First-principles data

Q: What does r2SCAN meta-GGA give for B4N3P [Amm2]?
A: The Voigt–Reuss–Hill shear modulus is 262.2 GPa, the Young's modulus (Voigt–Reuss–Hill average) is 602.6 GPa, the Hill-averaged Poisson ratio is 0.149, the Vickers hardness HV from an empirical formula is 39.59 GPa and the longitudinal sound speed in the polycrystalline material is 13.92 km s⁻¹.

Q: What does DFT (PBEsol) give for K2NaLaF6 [I4/m] (+1.5% biaxial strain in the (001) plane) (remark: doubtful)?
A: The orientationally averaged effective hole mass (harmonic average) is 4.390 m0.

Q: What does DFT (PBEsol) give for HgGeSe [No. 31] (+2.4% biaxial strain in the (001) plane)?
A: The unit cell dimension a is 3.834 Å, the unit-cell parameter b is 7.279 Å, the lattice constant c is 5.553 Å, the ρ_calc is 7.547 g/cm3, the avg. NN distance rNN is 2.753 Å and the shortest Ge–neighbor distance in the first coordination shell is 2.600 Å.

Task: estimate the r2SCAN meta-GGA result for CsErO2 [No. 166].
Answer: net magnetization 0.75 μB/atom

Q: What does DFT-LDA give for Na2SnI4 [Cmmm]?
A: The electron effective mass m* is 0.38 m0.

Task: estimate the GAM result for MgLa2SiS6 [No. 148].
Answer: bulk modulus B0 56 GPa

Q: What does r2SCAN meta-GGA give for BaHfPb2O6 [No. 216] (remark: doubtful)?
A: The orientationally averaged effective hole mass (harmonic average) is 1.789 m0.

Q: What does r2SCAN meta-GGA give for ordered HgBe2S1.5Se1.5 [No. 156]?
A: The orientationally averaged effective hole mass (harmonic average) is 0.703 m0.

Q: What does HSE06 hybrid DFT give for ordered Sc0.2Al0.4Ga0.4N [No. 119]?
A: The calculated Eg is 3.69 eV.

Q: What does r2SCAN meta-GGA give for ScVSb [I4/mmm]?
A: The elastic stiffness constant C33 is 197.7 GPa, the elastic stiffness constant C44 is 54.77 GPa, the Hill-averaged Poisson ratio is 0.275, the longitudinal sound speed in the polycrystalline material is 5.470 km s⁻¹, the polycrystalline shear wave velocity is 3.047 km s⁻¹ and the Debye temperature ΘD from the average sound velocity is 375.6 K.

Task: estimate the r2SCAN meta-GGA result for stannite-type CuMn2InSe4.
Answer: calculated Eg 1.19 eV

Q: What does SevenNet-l3i5 (machine-learned potential) give for Y2GaAl4Si [No. 38] (remark: doubtful: it relaxed to a cell whose proportions differ from the given one's by over 8%)?
A: The lowest zone-center optical phonon frequency (negative if imaginary) is 102.5 cm⁻¹.